Simulation summary

NbRhGe (F-43m), (110) surface; DFT (r2SCAN); E_vac − EF 4.22 eV
lead rhenium oxide (Pb₂Re₂O₉) (P-1); DFT (r2SCAN); magnetic moment 0.00 Bohr magnetons per atom
cesium rubidium lead silicide (CsRbPbSi) (I4₁/a); DFT (r2SCAN); magnetic moment 0.00 Bohr magnetons per atom
Co₂Al₂GeO₈ (C2/m); r2SCAN+U; magnetic moment 0.00 Bohr magnetons per atom
manganese iron boride (MnFe₂B₄) (Immm); DFT (r2SCAN); rms group velocity of electrons at the Fermi energy 2.99 10⁵ m/s; ωp,a 3.26 eV; Drude plasma frequency for E ∥ b 2.59 eV; ωp (E ∥ c) 2.01 eV
barium magnesium nickel oxide (BaMgNi₂O₆) (P-31m), temperature: 300; Boltzmann equation in PET-MAD, on a structure that the potential relaxed and DFT didn't; isotropic average of the lattice thermal conductivity κl at room temperature from MLP-based BTE calculations 18.13 W/m-K; κL along the highest-κL direction (BTE, MLIP, 300 K) 24.44 W/m-K; min. principal κL (300 K, BTE, MLIP) 5.52 W/m-K; κL anisotropy (max/min) at room temperature from the phonon BTE with an ML potential 4.43; average isotopically pure lattice thermal conductivity at room temperature (BTE, machine-learning potential) 19.34 W/m-K; mean ratio of phonon linewidth to phonon frequency at room temperature from the Boltzmann equation with MLIP force constants 0.74 %
SrSb2Te4 (R-3m); r2SCAN+rVV10; enthalpy of formation -0.61 eV per atom
ordered Mg₀.₅Zn₀.₅S (R3m); DFT (r2SCAN); calculated Eg^dir 3.02 eV